Simulation summary

We ran HSE06 on an oxygen vacancy defect (Vac_O) in theta-Al2O3 (space group C2/m, no. 12) (at the O site with 3 Al neighbors (average distance 1.79 Å), spin moment 1 μB in the +1 charge state and 0 μB in the 0 charge state, with the +1 charge state in a metastable structure) (remark: one charge is never the lowest (negative U)) and found that its configuration-coordinate difference ΔQ between the q = +1 and q = 0 equilibrium geometries is 2.09 amu^½ Å and its maximum atomic displacement between charge states +1 and 0 is 0.22 angstrom.
When the fluorine-nitrogen pair (F_O–N_O) in zircon (ZrSiO4) (charge +1, spin 1/2, about Cs symmetry, nucleus: F with 1 Si at 1.66 Å and 2 Zr at 2.34 to 2.61 Å, part of the defect, 2.61 Å from the atom with the most spin) is calculated with HSE06 (remark: in a test radical the isotropic part was over 25% off the all-electron value), the principal fluorine-19 hyperfine coupling closest to zero is -7.56 MHz, the ¹⁹F principal hyperfine coupling constant (intermediate in magnitude) is -12.6 MHz, the largest-magnitude principal value of the ¹⁹F hyperfine tensor is -16.3 MHz and the core contribution to the ¹⁹F Fermi-contact hyperfine coupling is -0.05 MHz.
We ran TASK on r²SCAN geometries on sulfur-doped AlAs (F-43m) with a dopant concentration of 3.4×10²⁰ atoms/cm³ (1.56% of the arsenic replaced) (periodic charge-neutral doping, pristine r2SCAN lattice constants, SOC not included) (remark: the same calculation in HSE06 missed its lab check) and found that its m*_e,opt of the undoped host in the RBA at matched carrier density is 0.361 m₀ and its bare plasma energy for the same number of electrons in the rigid bands of the undoped host is 1.14 eV.
We ran G0W0@ωB97X-D3(BJ)//ωB97X-D3(BJ) on gaseous ZrCl3(NEt2) (name: trichloro(diethylamido)zirconium) (remark: not checked against measurements) and found that its IE of occupied level 13, numbered from the top with degenerate levels merged is 19.4 eV, its IE of occupied level 14, numbered from the top with degenerate levels merged is 21.6 eV, its IE of occupied level 15, numbered from the top with degenerate levels merged is 23.4 eV, its IE of occupied level 16, numbered from the top with degenerate levels merged is 24.2 eV, its IE of occupied level 17, numbered from the top with degenerate levels merged is 24.9 eV and its IE of occupied level 18, numbered from the top with degenerate levels merged is 28.0 eV.
When a substitutional arsenic impurity at the indium site (As_In) in zinc-blende InP (overall spin moment 0 μB when the defect charge is +2, 1 μB when it is +1) is calculated with DD-r²SCAN + one-dimensional multiphonon theory with HSE06 coupling (remark: from an extrapolated curve; other routes probably dominate; such values missed their lab check badly, and real capture can be far faster), the σ_n (direct multiphonon, 300 K, q = +2) is 3.1e-17 cm².
We ran PBE0-D3(BJ) on r²SCAN+rVV10 geometries on one Xe atom in hydrogenated amorphous silicon, with 10% H (modelled as H12Si108) (at one cell's bottleneck, centred 1.38 Å from the nearest atom of the undisturbed glass, closest contact Xe to Si 2.67 Å) (remark: not checked against measurements; a learned potential made the glass; bonds of the glass change; what the saddle joins is unconfirmed; the barrier is only a lower bound for its path; another electronic state may be lower; a lower path may be missing) and found that its E_TS − E_gas for permeation (TS: highest point of the easiest path through the glass, gas: free-gas reference state) is 5.89 eV and its energy barrier for diffusion along the easiest path through the glass (highest point minus lowest-energy site) is 5.73 eV.
We ran r²SCAN-D4/SMD//B3LYP-D4 with no outer waters on the reaction [TeO(OH)2(H2O)] + C6H6O2 ⇌ [Te(C6H4O2)(OH)2] + 2 H2O in aqueous solution (ligand, in any protonation state: catecholate) (remark: not checked against measurements, and ωB97M-V/SMD's mean absolute error on binding constants is 9.3 log units) and found that its log K value for the reaction at 25 °C is 5.4.
When the etch step PF3(g) → F (on 2 Ga) + PF2 (on 1 Ga and 1 O), with the surface's Ga-O parted (PF3 breaking its P-F bond) on bare (010) surface of β-Ga2O3 (1.37 nm² supercell) is calculated with r²SCAN+rVV10 (remark: the saddle covers only a later part of the step; the surface is metastable, as it has a lower form), the dipole change Δμ per cell along the outward surface normal (TS minus starting surface) is -0.10 e Å.
When the aqueous cleavage of the Si-O bond of SiF3-OSiH3 (a cluster model of SiO2) by HF (no further explicit waters, etchant at 1 mol/L, associative path) is calculated with ωB97M-V/C-PCM//B3LYP-D4 (remark: this method missed its lab check), the Gibbs energy change ΔG for forming the prereaction complex from the separated reactants at 25 °C is 16.7 kJ mol⁻¹, the ΔG‡(TS1) vs. separated reactants (Si–F formation + H transfer, 25 °C) is 105.7 kJ mol⁻¹, the Gibbs free energy of the intermediate (adduct) relative to the separated reactants at 25 °C is 22.0 kJ mol⁻¹ and the Gibbs free energy of the product complex relative to the separated reactants at 25 °C is 23.9 kJ mol⁻¹.
We ran PBEsol on the band of the Mo-O stretch of O bonded to Mo and two Ti (mixed with the symmetric Mo-O stretch of O bonded to Mo and Ti; one mode per cell) at the reacting site after the step MoO2Cl* → MoO2* + Cl* (earlier: MoO2Cl2 dissociates at its bond to Cl) on bare anatase TiO2(101) (1.2 nm² cell) (remark: not checked against measurements; the product may have lower forms; less sure, as it couples to atoms that were held) and found that its IR intensity per cell with the field normal to the surface is 23 km/mol.
When a free-standing (101) slab of tetragonal (P42/nmc) HfO2 with 6 cation layers (indexed on a 3.6 × 3.6 × 5.2 Å cell, with 2 H2O taken up on each face, doped with 2 La for Hf and 1 O vacancy per 45 Å² cell, dopants in the second cation layer at the face with the lower vacuum level before doping) is calculated with LDA on r²SCAN+rVV10 geometries (remark: not checked against measurements; sensitive to the arrangement of H), the doping-induced change in the vacuum-level step (face with the higher undoped vacuum level minus face with the lower) is 0.20 eV.
We ran PBEsol on HSE06 geometries on the cadmium-magnesium pair (Cd_Ga–Mg_Ga) in zinc-blende GaP (charge -1, spin 1/2, about Cs symmetry, nucleus: Cd with 4 P at 2.48 to 2.52 Å, part of the defect, 2.52 Å from the atom with the most spin) (remark: the isotropic part lacks core polarization) and found that its ¹¹¹Cd isotropic hyperfine coupling constant is 50.9 MHz and its axial part (A∥ − a_iso)/2 of the cadmium-111 hyperfine interaction is -20.9 MHz.
We ran binary-encounter-Bethe (BEB) theory on Hartree-Fock orbitals with an ωB97M-V threshold on gaseous ZrCl3(dmae) (name: trichloro(2-dimethylaminoethoxo)zirconium) (remark: not checked against measurements) and found that its k_ion (Maxwellian electrons, k_BT = 2 eV) is 3.4e-16 m³/s, its k_ion (Maxwellian electrons, k_BT = 3 eV) is 3.5e-15 m³/s, its k_ion (Maxwellian electrons, k_BT = 5 eV) is 2.7e-14 m³/s and its k_ion (Maxwellian electrons, k_BT = 10 eV) is 1.6e-13 m³/s.
When the surface reaction (CH3)3CNH2* → CH3C(CH2)(CH3)NH2* + H* over Ir(111) in the presence of 3.1 adsorbed acac groups per nm² (1.61 nm² cell, acac: acetylacetonate) is calculated with r²SCAN+rVV10//rev-vdW-DF2 (remark: the same calculation in rev-vdW-DF2 missed its lab check on clean surfaces' barriers; the layer has a lower arrangement that the search missed; the layer rearranges into a higher form than its reference, and a lower one may exist; the search may have missed a lower arrangement of the layer; the clean surface's cell may differ in width), the change in apparent activation energy relative to the clean surface, both measured from the gas phase is 1.13 eV.
We ran PBEsol on HSE06 geometries on a substitutional cadmium impurity at the silicon site (Cd_Si) in zinc-blende Si0.5Ge0.5 (an ordered alloy, charge -1, spin 1/2, about Cs symmetry, nucleus: Si with 4 Ge at 2.40 Å, 5.95 Å from the atom with the most spin, mean of 2 alike) (remark: sensitive to the k-mesh; the isotropic part lacks core polarization) and found that its isotropic ²⁹Si hyperfine parameter A_iso is -8.17 MHz and its ²⁹Si dipolar hyperfine coupling T (A∥ = a_iso + 2T) is -2.01 MHz.
When an O atom (neighbours Ga at 1.86 Å (which has 4 O), Ga at 1.99 Å (3 O), Ga at 2.15 Å (5 O), Ga at 2.20 Å (5 O); 3.99 Å from the defect) at an O vacancy holding one H (charge 0; as H on metal; the missing O was bonded to 2 Ga and 1 Zn; nearest metals Ga at 1.6 Å, Zn at 2.1 Å, Ga at 2.8 Å, Ga at 3.1 Å and Ga at 3.2 Å) in non-crystalline Ga-Zn oxide of metal composition Ga:Zn = 5:1 is calculated with HSE06 on r²SCAN geometries (remark: not checked against measurements; a learned potential made the glass; this form is never the stable one in HSE06), the ¹⁷O a_iso is -88.0 MHz, the smallest-magnitude principal component of the oxygen-17 hyperfine interaction is -78.0 MHz, the intermediate-magnitude principal value of the ¹⁷O hyperfine tensor is -78.0 MHz and the oxygen-17 principal hyperfine parameter A of largest magnitude is -108 MHz.